ωB97X-D3(BJ) gives gaseous SiCl3(hmds)⁻ (doublet, anion of: (bis(trimethylsilyl)amino)trichlorosilane) a maximum Hirshfeld spin population ρs(Cl) of 0.18 and a Hirshfeld spin population on the bis(trimethylsilyl)amido ligand of 0.08. ωB97X-D3(BJ) gives gaseous InCl2(iPr-amd)⁻ (doublet, anion of: dichloro(N,N'-diisopropylacetamidinato)indium) a maximum Hirshfeld spin population ρs(Cl) of 0.13 and a Hirshfeld spin population on the N,N'-diisopropylacetamidinato ligand of 0.15.